DFT results

## a-Ga0.5Si0.5O1.5N0.17/GaN
r2SCAN results
remark: a learned potential made the glass
dielectric film density: 3.264 g/cm3
insulator ε∞: 2.624